Calculated properties

r2SCAN+rVV10 predicts that the reaction Al-N + H2O → Al-OH + H-N of one molecule with one Al-N bond in amorphous AlN (at one 2.04 Å bond picked for a low transition state, with the attacked Al bonded to 4 N, and the leaving N to 4 Al at angles of 87°, 114° and 116° to the bond) (remark: barely checked against measurements; a learned potential made the glass; probably about 0.2 eV too low, to judge by coupled cluster on molecules; the search is unsure in glasses with a metal) has a transition-state energy relative to the gas-phase molecule and pristine glass of 0.18 eV and an activation energy Ea from the lowest-energy pre-reaction state at the bond of 0.14 eV.
rev-vdW-DF2 on r2SCAN+rVV10 geometries predicts that the reaction Si-CH3 + H2S → Si-SH + CH4 of one molecule with one Si-CH3 bond in hydrogenated amorphous silicon carbonitride (a-SiCN:H, 39 at.% H, Si36N22C28H54 cell) (mean of representative bonds, n = 3) (remark: barely checked against measurements; the glass is a bond-switching model; probably about 0.2 eV too low, to judge by coupled cluster on molecules) has a transition-state energy relative to the gas-phase molecule and pristine glass of 1.96 eV and an activation energy Ea from the lowest-energy pre-reaction state at the bond of 2.26 eV.
ωB97M-V//r2SCAN+rVV10 gives the reaction O-H* + Ru(EtCp)2 → O-Ru(EtCp)* + EtCpH (Ru(EtCp)2 = bis(ethylcyclopentadienyl)ruthenium) at a full inhibitor layer of HCOOH (bound by HCOOH + OH* → CHO2* + H2O; 4.1 per nm²), less one molecule per cell, on a-SiO2 slab with 4.1 surface OH per nm² (in-plane cell area 1.45 nm²) (remark: not checked against measurements; from a constrained structure, not a true saddle; one patch of a glass that a learned potential made; the slab has a lower form) an ETS relative to the separated reactants of 2.23 eV and a reaction barrier from the adsorbed state of 3.19 eV.
rev-vdW-DF2//r2SCAN+rVV10 gives the reaction [C5H4N]* + Mo(PhEt)2 → [C5H4N]Mo(PhEt)* + PhEt (Mo(PhEt)2 = bis(ethylbenzene)molybdenum) at a full inhibitor layer of pyridine (bound by pyridine → C5H4N* + ½ H2; 4.5 per nm²) on clean TiN (100) facet (in-plane cell area 1.78 nm²) (remark: not checked against measurements; a structure isn't fully relaxed; from a constrained structure, not a true saddle) an ETS relative to the separated reactants of 5.58 eV.
optB88-vdW//r2SCAN+rVV10 predicts that the reaction Hf(NMe2)4 → C8H23HfN4* + H* (by C-H scission; Hf(NMe2)4 = tetrakis(dimethylamido)hafnium) at a full inhibitor layer of butanoic acid (bound by nPrCOOH → C4H7O2* + ½ H2; 6.3 per nm²), less one molecule per cell, on clean (0001) facet of Ru (in-plane cell area 1.57 nm²) (remark: not checked against measurements) has an ETS relative to the separated reactants of 1.61 eV, a reaction barrier from the adsorbed state of 2.38 eV and a ΔE‡ shift of the TS level by the inhibitor (inhibited − uninhibited, best site on each) of 4.33 eV.
rev-vdW-DF2//r2SCAN+rVV10 gives the reaction [C6H6N]* + SiH2I2 → I* + [C6H6N]SiH2I at a full inhibitor layer of aniline (bound by aniline → C6H6N* + ½ H2; 5.4 per nm²), less one molecule per cell, on bare Cu(111) (1.48 nm² cell) (remark: not checked against measurements; the top may be a constrained point on the way into the layer) an ETS relative to the separated reactants of 0.67 eV.
r2SCAN+rVV10 predicts that the reaction O-H* + MoO2Cl2 → O-MoO2Cl* + HCl at a full inhibitor layer of 1,2-ethanedithiol (bound by ethanedithiol + OH* → C2H5S2* + H2O; 2.7 per nm²) on amorphous Al2O3 with 7.2 OH per nm² (1.11 nm² cell) (remark: not checked against measurements; one patch of a glass that a learned potential made; the slab has a lower form) has an ETS relative to the separated reactants of 0.55 eV, a reaction barrier from the adsorbed state of 1.65 eV, an E(adsorbed products) − E(separated reactants) of 0.27 eV and a reaction energy between isolated reactants and isolated products of 0.29 eV.
r2SCAN+rVV10 gives the reaction HfCp(NMe2)3 → C11H22HfN3* + H* (by C-H scission; HfCp(NMe2)3 = (cyclopentadienyl)tris(dimethylamido)hafnium) at a full inhibitor layer of butanethiol (bound by BuSH → C4H9* + S* + ½ H2; 2.7 per nm²) on clean (110) facet of W (in-plane cell area 1.48 nm²) (remark: not checked against measurements; an unconfirmed saddle; the inhibitors move aside, over an unknown barrier) an ETS relative to the separated reactants of 0.65 eV, a reaction barrier from the adsorbed state of 1.56 eV and a ΔE‡ shift of the TS level by the inhibitor (inhibited − uninhibited, best site on each) of 3.86 eV.
r2SCAN on r2SCAN+rVV10 geometries predicts that the reaction Hf-O + H2 → Hf-H + H-O of one molecule with one Hf-O bond in non-crystalline HfO2 (minimum encountered when sampling such bonds) (remark: barely checked against measurements; a learned potential made the glass; probably about 0.2 eV too low, to judge by coupled cluster on molecules; the search is unsure in glasses with a metal; the attacked bond doesn't fully break; a higher saddle may lie on the way) has a transition-state energy relative to the gas-phase molecule and pristine glass of 0.74 eV.
optB88-vdW//r2SCAN+rVV10 predicts that the reaction O-H* + Ru(chd)(CO)3 → O-Ru(CO)3(chd·H)* (Ru(chd)(CO)3 = tricarbonyl(1,3-cyclohexadiene)ruthenium) on amorphous MoO3 with 4.1 OH/nm² (model of the native oxide on Mo) (in-plane cell area 1.46 nm²) (remark: r2SCAN+rVV10 missed its lab check on barriers; one patch of a glass that a learned potential made) has an ETS relative to the separated reactants of -0.15 eV.
r2SCAN+rVV10 predicts that the reaction O-[C3H9Si]* + Hf(NMe2)4 → O-Hf(NMe2)3* + [C3H9Si]NMe2 (Hf(NMe2)4 = tetrakis(dimethylamido)hafnium) at a full inhibitor layer of (dimethylamino)trimethylsilane (bound by SiMe3(NMe2) + H* → SiC3H9* + C2H7N; 3.0 per nm²) on hydroxylated m-ZrO2(-111) with 4.5 bridging OH/nm² (in-plane cell area 1.33 nm²) (remark: not checked against measurements; from a constrained structure, not a true saddle) has an ETS relative to the separated reactants of 3.45 eV and a reaction barrier from the adsorbed state of 4.14 eV.
r2SCAN+rVV10 gives the reaction GaMe3 → GaMe2* + Me* (GaMe3 = trimethylgallium) at a full inhibitor layer of aniline (bound by aniline → C6H6N* + ½ H2; 2.6 per nm²) on clean (110) facet of Mo (in-plane cell area 1.54 nm²) (remark: not checked against measurements; an unconfirmed saddle; the inhibitors move aside, over an unknown barrier) an ETS relative to the separated reactants of 1.44 eV and a reaction barrier from the adsorbed state of 2.15 eV.
rev-vdW-DF2//r2SCAN+rVV10 gives the reaction O-H* + Hf(NMe2)4 → O-Hf(NMe2)3* + HNMe2 (Hf(NMe2)4 = tetrakis(dimethylamido)hafnium) at a full inhibitor layer of 3-hexyne (bound by hexyne + H* → C6H11*; 2.8 per nm²), less one molecule per cell, on Cu2O(100) slab with 5.6 bridge-bonded OH per nm² (native Cu oxide model) (in-plane cell area 1.43 nm²) (remark: not checked against measurements) an ETS relative to the separated reactants of -0.02 eV, a reaction barrier from the adsorbed state of 0.69 eV, an E(adsorbed products) − E(separated reactants) of -0.79 eV and a reaction energy between isolated reactants and isolated products of -0.59 eV.
PBE0-D3(BJ) on r2SCAN+rVV10 geometries gives the reaction Si-CH3 + NH3 → Si-NH2 + CH4 of one molecule with one Si-CH3 bond in hydrogenated amorphous silicon carbide (SiC:H) with 42% H (modelled as Si40C44H60) (at one 1.89 Å bond picked as typical, with the attacked Si bonded to 4 C, and the leaving C to 3 H and 1 Si at angles of 111°, 111° and 112° to the bond) (remark: barely checked against measurements; the glass is a bond-switching model; probably about 0.2 eV too low, to judge by coupled cluster on molecules) a transition-state energy relative to the gas-phase molecule and pristine glass of 2.90 eV and an activation energy Ea from the lowest-energy pre-reaction state at the bond of 2.52 eV.
rev-vdW-DF2//r2SCAN+rVV10 predicts that the reaction O-H* + MoO2Cl2 → O-MoO2Cl* + HCl at a full inhibitor layer of (dimethylamino)trimethylsilane (bound by SiMe3(NMe2) + H* → SiC3H9* + C2H7N; 2.7 per nm²) on OH-terminated a-WO3 (4.1 OH/nm²) as a model for tungsten native oxide (in-plane cell area 1.46 nm²) (remark: not checked against measurements; from a constrained structure, not a true saddle; one patch of a glass that a learned potential made; the products lie above the transition state) has an ETS relative to the separated reactants of 1.20 eV and a ΔE‡ shift of the TS level by the inhibitor (inhibited − uninhibited, best site on each) of 1.31 eV.
r2SCAN+rVV10 predicts that the reaction Si-H* + Ru(EtCp)(dmpd) → Si-Ru(dmpd)* + EtCpH (with further changes of bonds; Ru(EtCp)(dmpd) = (2,4-dimethylpentadienyl)(ethylcyclopentadienyl)ruthenium) on Si(100)-2×1:H, with a single H on every dimer atom (in-plane cell area 1.18 nm²) (remark: this method missed its lab check on barriers; a lower path may exist; the saddle covers only part of the step) has an ETS relative to the separated reactants of 1.03 eV.
rev-vdW-DF2//r2SCAN+rVV10 gives the reaction Mo(CO)6 → MoC6O6(NH2)* (in which the surface's Si-N bond parts, with what it took from the surface in brackets) at a full inhibitor layer of 2,2,6,6-tetramethyl-3,5-heptanedione (enol) (bound by Hthd + NH2* → C11H19O2* + NH3; 1.7 per nm²) on amorphous Si3N4 with 4.3 NH2 and 4.3 NH per nm² (1.16 nm² cell) (remark: not checked against measurements; from a constrained structure, not a true saddle; its edge-sharing tetrahedra may be unusually reactive; one patch of a glass that a learned potential made; the slab has a lower form) an ETS relative to the separated reactants of 4.37 eV, a reaction barrier from the adsorbed state of 4.71 eV and a ΔE‡ shift of the TS level by the inhibitor (inhibited − uninhibited, best site on each) of 3.33 eV.
PBE0-D3(BJ) on r2SCAN+rVV10 geometries gives the reaction Si-CH3 + HF → Si-F + CH4 of one molecule with one Si-CH3 bond in porous OSG (SiCOH) network of composition Si27C18O45H54 with three Si atoms for every two methyl groups (for one 1.84 Å Si–C bond selected for low product energy, attacked Si coordinated by 3 O and 1 C, leaving C by 3 H and 1 Si, at 109°, 111° and 113° to the breaking bond) (remark: barely checked against measurements; the glass is a bond-switching model; probably about 0.2 eV too low, to judge by coupled cluster on molecules) a transition-state energy relative to the gas-phase molecule and pristine glass of 1.65 eV and an activation energy Ea from the lowest-energy pre-reaction state at the bond of 1.72 eV.
PBE0-D3(BJ) on r2SCAN+rVV10 geometries predicts that the reaction Si-O + HBr → Si-Br + H-O of one molecule with one Si-O bond in non-crystalline Si2N2O (attack at Si bearing 3 O and 1 N, leaving O 2-fold coordinated by Si with a 120° bond angle, one 1.63 Å bond chosen for low TS and product energies) (remark: barely checked against measurements; a learned potential made the glass; probably about 0.2 eV too low, to judge by coupled cluster on molecules; the attacked bond doesn't fully break) has a transition-state energy relative to the gas-phase molecule and pristine glass of 0.36 eV and an activation energy Ea from the lowest-energy pre-reaction state at the bond of 0.23 eV.
PBE0-D3(BJ) on r2SCAN+rVV10 geometries gives the reaction Si-H + NH3 → Si-NH2 + H2 of one molecule with one Si-H bond in hydrogenated amorphous silicon carbonitride (a-SiCN:H, 21 at.% H, Si46N32C26H28 cell) (one typical bond, r(Si–H) = 1.48 Å, CN(attacked Si) = 1 H + 1 N + 2 C, CN(leaving H) = 1 Si) (remark: barely checked against measurements; the glass is a bond-switching model; this glass's gap and easiest reactions may be those of defects; probably about 0.2 eV too low, to judge by coupled cluster on molecules) a transition-state energy relative to the gas-phase molecule and pristine glass of 1.93 eV and an activation energy Ea from the lowest-energy pre-reaction state at the bond of 2.37 eV.
r2SCAN+rVV10 predicts that the reaction [C6H6N]* + HfCl4 → Cl* + [C6H6N]HfCl3 at a full inhibitor layer of aniline (bound by aniline → C6H6N* + ½ H2; 4.3 per nm²) on bare NiAl(110) (0.92 nm² cell) (remark: not checked against measurements; a lower path may exist; from a constrained structure, not a true saddle) has an ETS relative to the separated reactants of 1.49 eV and a reaction barrier from the adsorbed state of 1.92 eV.
rev-vdW-DF2//r2SCAN+rVV10 gives the reaction Hf(NMe2)4 → C8H23HfN4* + H* (by C-H scission; Hf(NMe2)4 = tetrakis(dimethylamido)hafnium) at a full inhibitor layer of butanal (bound by butanal → C4H7O* + H*; 3.8 per nm²) on bare C54-TiSi2(001) (1.57 nm² cell) (remark: not checked against measurements; an unconfirmed saddle; the inhibitors move aside, over an unknown barrier; the slab has a lower form) an ETS relative to the separated reactants of 0.16 eV, a reaction barrier from the adsorbed state of 1.04 eV and a ΔE‡ shift of the TS level by the inhibitor (inhibited − uninhibited, best site on each) of 2.41 eV.
r2SCAN+rVV10 predicts that the ligand transfer F* + NbCl5 → Cl* + NbFCl4, which hands Cl to a top Zn atom (originally bonded to 4 F and 1 O) on fluorinated (10-10)-oriented wurtzite ZnO, fluorine areal density 11.9×10¹⁴ cm⁻² (1.34 nm² slab cell) (remark: this method missed its lab check on barriers; a higher saddle may lie on the way; a lower path may exist; much of the barrier may be the way back from a partly reacted state; the surface is metastable, as it has a lower form) has a transition state energy with respect to the separated reactants of -1.45 eV, an activation energy of the reverse reaction, measured from the adsorbed products of 0.48 eV and an Ea,overall (largest rise from any state to a later one, incl. desorption) of 1.15 eV.
PBE0-D3(BJ) on r2SCAN+rVV10 geometries gives the reaction Si-H + H2 → Si-H + H2 of one molecule with one Si-H bond in amorphous Si44N62H26 (a model of SiN:H at 20 at.% H concentration) (for one typical Si–H bond of length 1.45 Å, with Si bound to 1 H and 3 N and the departing H bound to 1 Si) (remark: barely checked against measurements; the glass is a bond-switching model; probably about 0.2 eV too low, to judge by coupled cluster on molecules; a higher saddle may lie on the way) a transition-state energy relative to the gas-phase molecule and pristine glass of 2.59 eV and an activation energy Ea from the lowest-energy pre-reaction state at the bond of 2.16 eV.
r2SCAN+rVV10 gives the reaction Si-O + H2 → Si-H + H-O of one molecule with one Si-O bond in phosphosilicate glass with one P to eight Si (modelled as Si32P4O74) (at one 1.62 Å bond picked as typical, with the attacked Si bonded to 4 O, and the leaving O to 2 Si at an angle of 137° to the bond) (remark: barely checked against measurements; the glass is a bond-switching model; probably about 0.2 eV too low, to judge by coupled cluster on molecules) a transition-state energy relative to the gas-phase molecule and pristine glass of 2.67 eV and an activation energy Ea from the lowest-energy pre-reaction state at the bond of 2.63 eV.
rev-vdW-DF2//r2SCAN+rVV10 predicts that the reaction O-H* + RuO4 → O* and (RuO4·H)* on disordered RuO2 on Ru(0001) with an OH density of 3.8 nm⁻² (ruthenium native-oxide model) (in-plane cell area 1.57 nm²) (remark: r2SCAN+rVV10 missed its lab check on barriers; its electronic state is in doubt; one patch of a glass that a learned potential made; other bonds change too) has an ETS relative to the separated reactants of -0.75 eV.